Crystal  Space group  Case  Method  Remark  Result  experiment
Ti23HfZn12O60  Cm  -  HSE06  -  calculated band gap 4.5 eV  -
thortveitite (scandium disilicate)  C2/m  no spin  r²SCAN  -  calculated density 3.39 g/cm³; cohesive energy per atom 6.83 eV per atom  Sc2Si2O7 (C2/m): density = 3.39 g/cm³
ZrHf7O16  I-4m2  H(i) center  r²SCAN, against HSE06's band edges  -  EC − ED 2.25 eV; depth of the deepest CTL from the closest band edge 2.25 eV; energy of the defect's acceptor level (E_VBM = 0) 3.97 eV; defect formation energy of the +1 hydrogen interstitial at the valence band edge with respect to gaseous H2 -1.79 eV  -
Ni15Zn4Ge  P4/mmm  -  r²SCAN  -  shear modulus G 81 GPa; E-modulus 214 GPa  -
AgCu7  Pmmm  (111) facet  r²SCAN  -  γ_surf 1.5 J/m^2  -
1T-rhodium ditelluride  P-3m1  -  r²SCAN+rVV10  -  formation enthalpy -0.4 eV per atom  -
orthorhombic palladium monogermanide  -  (111) facet  r²SCAN  -  work function Φ 4.7 eV  -
Ga2FeMn  Pmmm  -  r²SCAN  -  average surface energy γ_avg of the Wulff particle 1.23 J/m^2; flatness of the equilibrium crystal shape 1; elongation of the equilibrium crystal habit 1.08; degree of sphericity of the equilibrium crystal habit 0.89; formation energy of a 5 nm nanoparticle -0.030 eV per atom  -
perovskite VCdO3  Pnma  (010) facet  r²SCAN  on the CdO side of (010), next to Cd and O  r2SCAN final-state (FS) energy of H2 split into neighbouring adsorbates -0.78 eV  -
Hf4CrN5  R-3m  -  r²SCAN  -  magnetization M 0.2 μ_B/atom  -
CrHfSi  Pnma  (012) facet  r²SCAN  -  γ_surf 2.3 J/m^2  -
OsZrP  P-62m  -  r²SCAN  -  formation enthalpy -1.0 eV per atom  -
Mo3Zn2N  P4132  (310) surface  r²SCAN+rVV10  -  γ_surf 2.6 J/m^2  -
ScMg2Cu  I4/mmm  -  r²SCAN  -  formation enthalpy -0.1 eV per atom  -
AlGaV4N2  P-6m2  -  r²SCAN  -  calculated band gap 0.0 eV  -
Tl3PdBa  I4mm  -  r²SCAN  -  magnetization M 0.0 μ_B/atom  -